formula	system	functional	remark	intensity-weighted average harmonic wavenumber [cm⁻¹]	harmonic wavenumber with deuterium substituted for hydrogen [cm⁻¹]
hydroxyl-terminated monoclinic HfO2(-111) with 2.3 terminal and 2.3 bridged OH per nm² plus 2.3 coadsorbed H2O per nm²	band of the wag of OH2 bonded to Hf (mixed with the rock of OH2 bonded to Hf; the higher in wavenumber of 2 such; 3 modes per cell), 1.3 nm² cell	r²SCAN+rVV10	such values missed their lab check in r2SCAN+rVV10	1078	784